First-principles data

cubic perovskite SrFeO3 (Pm-3m), +2% biaxial strain in (001), no Poisson relaxation; r2SCAN (remark: doubtful); E_strained − E_unstrained: 9.565 meV/atom
Sc5InN6 (P4/mmm), -2% biaxial strain in the (001) plane; PET-MAD-S 1.6 (machine-learned potential); E_strained − E_unstrained: 13.25 meV/atom; average in-plane stress (tensile positive): -9.740 GPa
orthorhombic Pd5Zn3 (Cmmm), (010)-plane biaxial strain: +1.5%; PET-MAD-S 1.6 (machine-learned potential); E_strained − E_unstrained: 3.420 meV/atom; average in-plane stress (tensile positive): 2.501 GPa
ε-FeSi (P213), +1.5% uniaxial strain along [110]; r2SCAN; E_strained − E_unstrained: 2.957 meV/atom; applied uniaxial stress (σ > 0 for tension): 5.962 GPa
ScRhCoSi2 (C2), -0.5% uniaxial strain along [100]; PET-OMat-S (machine-learned potential); E_strained − E_unstrained: 0.271 meV/atom; applied uniaxial stress (σ > 0 for tension): -1.209 GPa
MoWCo4Ni2 (Cmmm), +2.4% biaxial strain in the (010) plane, other dimensions held; MACE-MPA-0 (machine-learned potential); E_strained − E_unstrained: 23.12 meV/atom; average in-plane stress (tensile positive): 11.93 GPa
orthorhombic In2BiS4 (Imma), +3% uniaxial deformation along [010]; PET-MAD-S 1.6 (machine-learned potential) (remark: doubtful: it relaxed to a cell whose proportions differ from the given one's by over 8%); E_strained − E_unstrained: 2.241 meV/atom; applied uniaxial stress (σ > 0 for tension): 1.101 GPa
Cu2CdGeTe4 (I-4), -4.5% biaxial strain in the (001) plane; PBEsol; E_strained − E_unstrained: 24.39 meV/atom; average in-plane stress (tensile positive): -3.118 GPa
L12 Ni3Sn, (001)-plane biaxial strain: -1%; SevenNet-l3i5 (machine-learned potential); E_strained − E_unstrained: 1.569 meV/atom; average in-plane stress (tensile positive): -1.981 GPa
triclinic C10HgMn2O10 (P-1), (010)-plane biaxial strain: +4.5%; r²SCAN+rVV10; E_strained − E_unstrained: 3.357 meV/atom; average in-plane stress (tensile positive): 0.690 GPa
β-MgMoO4 (C2/m), -2.25% biaxial strain in the (001) plane, other dimensions held; PBEsol; E_strained − E_unstrained: 10.27 meV/atom; average in-plane stress (tensile positive): -5.286 GPa
C3H5N9 (P-1), +2% biaxial strain in the (001) plane; rVV10; E_strained − E_unstrained: 1.052 meV/atom; average in-plane stress (tensile positive): 0.830 GPa
trigonal ordered HfS0.5Se1.5 (P3m1), (0001)-plane biaxial strain: -2%; rev-vdW-DF2; E_strained − E_unstrained: 9.359 meV/atom; average in-plane stress (tensile positive): -3.057 GPa
CdHg3Te4 (I-42m), +2% biaxial strain in the (100) plane, other dimensions held; Stillinger-Weber (force field); E_strained − E_unstrained: 7.558 meV/atom; average in-plane stress (tensile positive): 1.729 GPa
tetragonal RhAu8 (I4/mmm), +3% strain along the [001] axis, no transverse cell relaxation; PET-OMat-S (machine-learned potential); E_strained − E_unstrained: 7.045 meV/atom; applied uniaxial stress (σ > 0 for tension): 4.186 GPa
orthorhombic BaTi2O5 (Pnma), (100)-plane biaxial strain: -0.75%; rigid-ion Morse (force field); E_strained − E_unstrained: 0.900 meV/atom; average in-plane stress (tensile positive): -1.413 GPa
BaPb3 (R-3m), +0.75% uniaxial strain along [0001]; PBEsol (remark: doubtful); E_strained − E_unstrained: 0.313 meV/atom
orthorhombic Zn3STe2 (C222), (001)-plane biaxial strain: -1.5%; MACE-MPA-0 (machine-learned potential); E_strained − E_unstrained: 2.408 meV/atom; average in-plane stress (tensile positive): -1.104 GPa
tetragonal Co4Rh5Zn (P4/mmm), +2% uniaxial deformation along [100]; PET-OMat-S (machine-learned potential); E_strained − E_unstrained: 2.845 meV/atom; applied uniaxial stress (σ > 0 for tension): 3.449 GPa
orthorhombic Al4Se4TeS (Pmm2), (100)-plane biaxial strain: -1.5%; CHGNet 0.3.0 (machine-learned potential); E_strained − E_unstrained: 1.241 meV/atom; average in-plane stress (tensile positive): -0.480 GPa
Ru2CoNi2Al3 (R3m), +3% uniaxial strain along [1-100]; PET-OMat-S (machine-learned potential); E_strained − E_unstrained: 5.826 meV/atom; applied uniaxial stress (σ > 0 for tension): 4.616 GPa
monoclinic PbGe3SSe3 (Cm), -1.5% uniaxial deformation along [010]; PBEsol; E_strained − E_unstrained: 1.203 meV/atom; applied uniaxial stress (σ > 0 for tension): -1.112 GPa
Ta3W (Immm), +3.6% shear strain between [100] and [010]; EAM (force field); E_strained − E_unstrained: 7.072 meV/atom; shearing stress: 3.627 GPa
stannite Cu2CdSnTe4, +3% strain along the [100] axis, no transverse cell relaxation; r2SCAN; E_strained − E_unstrained: 5.137 meV/atom; applied uniaxial stress (σ > 0 for tension): 1.861 GPa